Simulation summary

1. LaMnRuP2 (100) surface (space group No. 119), 8.0 Å thick: GGA-PBEsol work function 3.81 eV
2. GaAl2P3 (space group P63mc): evGW0@r2SCAN calculated maximum bandgap in the neighbourhood of the Fermi energy 2.382 eV, calculated HOMO-LUMO gap 2.382 eV
3. Ta2Mo3S10 (space group No. 8): HISS calculated band gap 0.00 eV
4. TaIrO4 (100) surface (space group No. 12), 5.9 Å thick: r2SCAN+D3(BJ)-ATM specific surface energy 1.12 J/m²
5. VRh5 (010) surface (space group No. 65), 5.6 Å thick: r²SCAN average nearest-neighbor distance 2.583 Å, geometric slab thickness excluding atomic radii 3.523 Å, min. internuclear distance 2.582 Å
6. Ag2ZnGeSe4 (space group No. 82), Sn atom occupying a Ge lattice site (SnGe), site fraction 1/5: HSE calculated maximum bandgap in the neighbourhood of the Fermi energy 1.201 eV, calculated HOMO-LUMO gap 1.201 eV
7. Nb4AuZnC2 (space group No. 187), neutral C self-interstitial (C_i), 32-site supercell: BLYP N(E) within ~0.4 eV of EF 0.460 states/eV per atom
8. Ti4Ta4W3 (space group C2/m): DFT-LDA (remark: doubtful: it includes the strain energy of another functional's geometry) ΔHf -0.01 eV per atom
9. TaIr2Cu (space group No. 123): DFT-LDA N(E) within ~0.4 eV of EF 0.284 states/eV per atom
10. Fr6H2BrF3 (space group No. 8): PET-MAD-S 1.6 (machine-learned potential) ΘD (elastic) 90.83 K
11. D019 MoCo3, Cd atom occupying a Mo lattice site (CdMo), site fraction 1/6: PET-OMat-S (machine-learned potential) substitution energy 2.02 eV
12. Hf2VTe6 (space group No. 2), Cr atom occupying a vanadium lattice site (Cr_V), site fraction 1/4: HISS total magnetization of the cell 7.763 μ_B, largest single-site spin moment (m_max) 3.517 μ_B
13. In5PAs4 (space group No. 44): GGA-PBEsol calculated band gap 0.00 eV
14. orthorhombic LuFeO3 (space group No. 62): PBEsol+DMFT maximum PM-phase persistent d-shell moment 4.656 μ_B, highest instantaneous on-site magnetic moment of the d electrons 4.688 μ_B
15. Li6SnSi2F18 (space group P3): HSE volumetric mass density 3.254 g/cc, average nearest-neighbor distance 1.813 Å, lattice parameter a 8.422 Å, unit cell dimension c 4.640 Å, average distance from Sn to its 6 nearest neighbors 1.965 Å, average distance from Si to its 6 nearest neighbors 1.693 Å
16. CaZnO2 (space group No. 62): GGA-PBEsol (remark: doubtful) directional harmonic mean hole mass ⟨1/mh*⟩⁻¹ 1.290 mₑ